Within WC, tetragonal ordered Sn0.125Si0.875 in P-4m2, #115 is found to have a volume of 21.6 Å³ per atom.
Within PBEsol+DMFT, trigonal Cu5Ni7 in P3m1, #156 is found to have a largest lasting moment of a d shell in the paramagnet of 0.326 μB, a largest instantaneous moment of a d shell of 1.036 μB and a mass enhancement of the quasiparticles of 2.177.
hexagonal ClHfI3 in P6_3mc, #186 was studied in rev-vdW-DF2 (remark: doubtful: two programs disagree under rev-vdW-DF2), where its volume equals 45.0 Å³ per atom.
hexagonal ClCoHO in P6_3mc, #186 (parallel spins) was studied in B3LYP, where its largest spin moment on one atom equals 2.661 μB.